Computed values

rev-vdW-DF2 run on Al(hfac)(CH3)2 adsorbed on Al-terminated θ-CuAl2(001), hfac: hexafluoroacetylacetonate finished: C–F bond distance in the adsorbate = 1.36 angstrom